Calculations on SrSe3 (Pc) with MS-PBEl yield a ΔH$_{f}$ of -1.0 eV atom⁻¹.